Simulation summary

[r²SCAN+rVV10] benzotriazole adsorbed on α-cristobalite SiO2(101) with 2.4 OSiMe3 and 2.4 OH per nm², molecular adsorbate, areal density 0.61 nm⁻² (remark: not checked against measurements; distant slab atoms move, so it may depend on the cell's size; one of several forms of this termination): adsorption energy (negative if bound) = -1.04 eV
[RPBE//rev-vdW-DF2] chd adsorbed on Ru(0001) precovered with 1.9 C6H6 per nm², 1.59 nm² cell, chd: 1,3-cyclohexadiene (remark: the same calculation in rev-vdW-DF2 missed its lab check on clean surfaces): adsorption energy E_ads (negative = bound) = 0.51 eV